Compound & Symmetry & System & Functional & Result \\
\hline
tetragonal Pt$_{4}$Mn & I4/m & - & DFT (r2SCAN) & maximum magnetic moment on an individual atom 4.07 μ_B; net magnetization 0.00 T; abs((N_↑ − N_↓)/(N_↑ + N_↓)) at E$_{F}$ 0.00 %; magnetic energy difference ΔE = E$_{other}$ − E$_{FM}$ (lowest-energy other order) -74 meV per magnetic atom \\
Ru3SeS5 & Pmn21 & - & DFT (r2SCAN) & ρ 6.30 g cm⁻³; energy relative to competing phases 46 meV atom⁻¹; cohesive energy 4.63 eV/atom \\
Rh2NbGa & I4/mmm & - & DFT (r2SCAN) & volume 14.7 A^3/atom \\
orthorhombic Sn$_{2}$Zr & Cmcm & - & hybrid DFT (HSE06) & ρ 7.97 g cm⁻³; energy relative to competing phases 28 meV atom⁻¹ \\
orthorhombic zirconium cobalt trihydride & Cmcm & (010)-oriented surface, slab: large & DFT (r2SCAN) & r2SCAN-calculated hydrogen adsorption energy ΔE_H 0.02 eV \\
AgPN2 & I-42d & - & hybrid DFT (HSE06) & E$_{f}$ -0.10 eV/atom \\
Na7EuBe8SiO4(AsO4)7 & C2 & - & PBE0 & calculated band gap 3.08 eV \\
cubic BePd$_{2}$Ti & Fm$\bar{3}$m & (311)-oriented surface & DFT (r2SCAN) & surface energy per unit area 1.96 J/m² \\
hexagonal Ru$_{3}$ReLu$_{2}$ & P6$_{3}$/mmc & He interstitial defect & DFT (r2SCAN) & change in total cell magnetisation on addition of one helium atom 0.00 μ_B \\
orthorhombic Ge$_{2}$SiSe$_{4}$Br$_{4}$ & P222$_{1}$ & - & a learned potential, harmonic, on a structure that the potential relaxed and DFT didn't & frequency of the softest zone-centre optic mode with a machine-learning interatomic potential (negative when imaginary) 21 1/cm; ML-potential frequency of the top Gamma-point phonon excluding the LO shift 502 1/cm; phonon ω$_{min}$ over cell-doubling q (ML potential, < 0 if imaginary) 10 1/cm; wavenumber of the largest imaginary mode from a machine-learned force field (written as negative, 0 if absent) 0 1/cm; upper limit of the phonon spectrum predicted by an ML potential 508 1/cm; ⟨ω$_{ph}$⟩ (ML potential) 167 1/cm \\
tetragonal Ti$_{3}$Mn$_{2}$PbO$_{12}$ & P$\bar{4}$2$_{1}$m & - & r2SCAN+U & bulk elastic modulus 217 GPa \\
tetragonal InSc$_{3}$BaN$_{2}$ & P4/nmm & - & DFT (r2SCAN) & E$_{f}$ -1.30 eV/atom \\